## ScMn2S3 (space group Immm)
DFT-PBEsol results
formation energy: -0.99 eV per atom